1. InGa6P3Sb4 (space group Cm), neutral P-on-Ga antisite (site 3 of 6), 42-atom cell: DFT-r2SCAN (remark: doubtful: the moment doesn't fit the electron count, so bands are partly filled on this k-mesh) net spin magnetic moment per cell 0.664 μ_B, largest atomic spin magnetic moment 0.084 μ_B
2. MgSc2Ir (space group P4/mmm, #123), (110) facet, 8.8 Å thick film: DFT-HSE06 calculated electronic band gap 0.00 eV